With rev-vdW-DF2, we obtain for Cu2VSe2S2 (Cmm2) an E_form of -0.5 eV atom⁻¹. Calculations on orthorhombic cesium lithium silver bromide CsLiAg2Br4 (I222) with DFT-LDA (remark: doubtful: it includes the strain energy of another functional's geometry) yield an E_form of -1.1 eV atom⁻¹. Calculations on rhombohedral intermetallic ScNiPt3Au (R3m) with DFT-LDA (remark: doubtful: it includes the strain energy of another functional's geometry) yield an E_form of -0.6 eV atom⁻¹. With DFT-LDA, we obtain for tetragonal intermetallic LaYAl2 (P4/mmm) (remark: doubtful: it includes the strain energy of another functional's geometry) an E_form of -0.4 eV atom⁻¹. Calculations on ZnCd4Se2S3 (C2) with PET-MAD-S 1.6 (machine-learned potential) yield an E_form of -0.8 eV atom⁻¹. Calculations on rhombohedral nickel germanide Ni3Ge2 (R-3m) with HSE06 hybrid DFT (remark: doubtful: it includes the strain energy of another functional's geometry) yield an E_form of -0.3 eV atom⁻¹. Calculations on monoclinic TaI3Br (C2/m) with rVV10 yield an E_form of -0.9 eV atom⁻¹. Calculations on BiSb3Te6 (P21/m) with r2SCAN meta-GGA (remark: doubtful: it includes the strain energy of another functional's geometry) yield an E_form of -0.1 eV atom⁻¹.